DFT results

According to r2SCAN+rVV10, ordered BeSiAs0.5P1.5 [No. 5] has a total magnetic moment per atom of 0.00 Bohr magnetons per atom.
According to DFT (r2SCAN), Tb2PtAl4Si2 (terbium platinum aluminum silicide) [No. 139] has a ρ of 6.63 g/cm³, a decomposition energy (negative if stable) of 14 meV per atom and a D(EF) of 0.31 per eV per atom.
At the r2SCAN+rVV10 level, the (130) surface of Ag2PbCdTe3S [Cm] shows an E_surf of 0.35 J/m².
According to r2SCAN+U, KMn6O12 (potassium manganese oxide) [No. 87] has a min. optical phonon freq. (Γ point) of 70 cm⁻¹.
At the r2SCAN+rVV10 level, the (321) facet of Li3YIn4 intermetallic [No. 229] shows an E_surf of 0.90 J/m².
According to r2SCAN+rVV10, a (211)-oriented ordered Mg0.75Hg0.25O surface [No. 221] has an E_surf of 0.67 J/m².
At the DFT (r2SCAN) level, K2NaAlAs2 (potassium sodium aluminum arsenide) [No. 72] shows an electronic part of the relative permittivity at the r²SCAN level of 5.75.
According to DFT (r2SCAN), the (111) surface of L12 Ni3Pt [Pm-3m] has an E_surf of 1.86 J/m².
At the r2SCAN+rVV10 level, RbY3Te4 (rubidium yttrium telluride) [No. 194] shows a G-modulus of 20 GPa and a tensile modulus of 52 GPa.
At the DFT (r2SCAN) level, the (101) facet of YZn11Al intermetallic [No. 44] shows an E_surf of 1.05 J/m².
At the DD-RSH-CAM with spin-orbit coupling level, ordered CdGeAs1.5P0.5 [No. 5] shows a theoretical energy band gap of 0.74 eV.
According to Boltzmann equation in r2SCAN+U, alpha-NiMoO4 [No. 12] (remark: without scattering by spins) has a r2SCAN+U Boltzmann-transport phonon thermal conductivity anisotropy factor (highest/lowest direction) at T = 300 K of 1.31, a κ_lat along the lowest-conductivity axis (T = 300 K, BTE, r²SCAN+U) of 4.29 W m⁻¹ K⁻¹ and an average κ_lat (r2SCAN+U, 300 K) of 5.02 W m⁻¹ K⁻¹.
At the Boltzmann equation in the hybrid HSE06 level, Gd2WO6 (gadolinium tungsten oxide) [No. 19] shows a proportion of lattice thermal conductivity due to interband phonon tunnelling at 300 K (Boltzmann transport, HSE06) of 13.00 % and an average phonon linewidth-to-frequency ratio at 300 K from the Boltzmann transport equation with HSE06 of 2.50 %.
According to DFT (r2SCAN), the (210) surface of double perovskite Ba2MgWO6 [Fm-3m] has an E_surf of 1.25 J/m².
At the phonons at Γ and the response to a field (r2SCAN+rVV10) level, Tl2HfTe3 (thallium hafnium telluride) [No. 11] (temperature: 600, carriers: electrons, doping: 19) shows a static relative permittivity supplied to AMSET of 28.1 and an effective POP energy of 14 meV.
According to DFT (r2SCAN), La2SnSe (lanthanum tin selenide) [No. 166] (temperature: 300) has a relative weight of four-phonon processes in the scattering of heat-conducting phonons at 300 K (r2SCAN Boltzmann transport) of 13.4 % and a mean free path above which phonons carry half of the heat at 300 K (Boltzmann transport, r²SCAN) of 32.6 nm.